Calculated properties

crystal & system & functional & density [g/cm^3] & cell edge length parallel to the unique axis [Å] \\
\hline
solid Mg(C6H13N)(C5H5)2 (C6H13N has SMILES NC1CCCCC1) & molecular crystal, space group P21/c, 8 formula units per primitive cell & rev-vdW-DF2 & 1.170 & 19.212 \\